DFT results

Within WC, a Ge-for-Al substitution (Ge$_\text{Al}$) (9-fold site) in PdAl$_{3}$ in Pnma (1 in 24) is found to have a density of states within about 0.4 eV of the Fermi level of 0.263 states/eV per atom.
Cu2Al3 in P-3m1 was studied in r2SCAN meta-GGA, where its density of states within about 0.4 eV of the Fermi level equals 0.229 states/eV per atom.
The (100) surface of beta-MoB in Cmcm (6.3 Å film) was studied in r2SCAN+SOC, where its density of states within about 0.2 eV of the Fermi level equals 0.582 states/eV per atom.
The (11-20) surface of VWTaC3 in P3m1 (9.2 Å film) was studied in HSE06 hybrid DFT, where its calculated band gap equals 0.00 eV.
Within r2SCAN meta-GGA, Ta substituting for Y in CaYPd4Al2 in P-6m2 (1 in 4) is found to have a substitution energy of 2.54 eV.
Within HSE06+D3(BJ), a neutral Ga vacancy (V$_\text{Ga}$) (site 2 of 8) in Ga$_{8}$Se$_{3}$S$_{5}$ in P1 (32-atom cell, from the pure elements) (remark: doubtful: it includes the strain energy of another functional's geometry) is found to have a formation energy of 2.81 eV.
Within r2SCAN+SOC, a (101)-oriented Ta$_{3}$W$_{2}$Ru surface in P4/mmm (12.1 Å film) (remark: doubtful: it includes the strain energy of another functional's geometry) is found to have a surface energy of 3.44 J/m2.
The (110) surface of TiNbWAl in P4mm (9.2 Å film) was studied in DFT (PBEsol), where its surface energy equals 2.44 J/m2.
Within PET-MAD-S 1.6 (machine-learned potential), a neutral Ta-on-Mo antisite (next to 4 Mo and 4 Ta) in TaNbMo2 in Pmmm (32-atom cell, from the pure elements) is found to have a formation energy of 0.00 eV.
Within r2SCAN+D4+SOC, Au$_{5}$Cu$_{4}$Ga$_{2}$ in C2/m is found to have a density of states within about 0.4 eV of the Fermi level of 0.277 states/eV per atom.
Within DFT (PBEsol), Rh$_{2}$CuAl in Fm-3m is found to have a calculated band gap of 0.00 eV.
Within r2SCAN meta-GGA, WIrRhAl in I4/mmm is found to have a density of states within about 0.4 eV of the Fermi level of 0.292 states/eV per atom, a shear modulus (Hill average) of 168.9 GPa, a Young's modulus (Hill average) of 422.4 GPa, an energy of mixing from WRh2Al and WIr2Al in the P4/mmm structure of -9.265 meV/atom, a Poisson's ratio (Hill average) of 0.250 and a longitudinal speed of sound in a polycrystal of 5.818 km/s.